At the r²SCAN with semicore states level, a Ga atom (bonded to 4 O at 1.81 to 1.92 Å) in low-density non-crystalline InGaZnO4 (mass density 4.75 g/cm³) (quenched, defect-free, sample ID 1) (remark: such values missed their lab check; a learned potential made the glass; the sign means little, as η is near 1) shows a quadrupole coupling C_Q of ⁷¹Ga of 19.3 MHz.